First-principles data

Q: What does DFT (r2SCAN) give for CsCoGa4Sb2 in P4/mmm?
A: The average volume per atom is 24.2 Å³/atom.